Calculated properties

GaSTeTl [Fmmm, orthorhombic], temperature: 900, bands: hse06, doping: 19 | Boltzmann transport at a constant relaxation time (r2SCAN's bands fitted to HSE06's, with spin-orbit coupling) | n-type Seebeck coefficient S (10¹⁹ cm⁻³, 900 K, CRTA): -345 μV/K | m*_cond (10¹⁹ electrons/cm³, 900 K): 0.43 m_0 | Fermi surface complexity factor at an electron concentration of 10¹⁹ cm⁻³ and 900 K: 1.7 | (S²σ)_max for electron doping (CRTA, τ = 10 fs, T = 900 K): 26.7 μW/(cm K²) | doping-optimised n-type power factor along the most favourable axis at 900 K for a 10 fs scattering time: 49.1 μW/(cm K²) | ratio of the maximum n-type power factor along the best axis to the worst-axis power factor at the same carrier concentration and 900 K: 7.5